Simulation summary

compound & case & functional & remark & adsorption energy of the intact molecule, negative when bound [eV] \\
\hline
bare W(110) & triisobutylaluminium adsorbed on a full inhibitor layer of (dimethylamino)trimethylsilane (bound by SiMe3(NMe2) → SiC5H14N* + ½ H2; 2.0 per nm²), 1.48 nm² cell & r2SCAN+rVV10 & not checked against measurements & -0.84 \\
amorphous HfO$_{2}$ with 6.7 OH per 100 Å² of surface & HfCl4 adsorbed on a full inhibitor layer of acetylacetone (enol) (bound by Hacac + OH* → C5H7O2* + H2O; 3.3 per nm²), less one molecule per cell,, slab cell with a surface area of 1.19 nm² & optB88-vdW//r2SCAN+rVV10 & not checked against measurements; one patch of a glass that a learned potential made & -1.29 \\
pristine Ru(0001) & tris(acetylacetonato)ruthenium adsorbed on a full inhibitor layer of (dimethylamino)trimethylsilane (bound by SiMe3(NMe2) → SiC5H14N* + ½ H2; 1.9 per nm²), less one molecule per cell,, slab cell with a surface area of 1.57 nm² & optB88-vdW//r2SCAN+rVV10 & not checked against measurements & -1.12 \\
bare TiN(100) & MoO2Cl2 adsorbed on a full inhibitor layer of butylsilane (bound by SiH3(nBu) → SiC4H11* + ½ H2; 5.6 per nm²), less one molecule per cell,, 1.78 nm² cell & r2SCAN+rVV10 & not checked against measurements; it binds more strongly between the inhibitors & -0.51 \\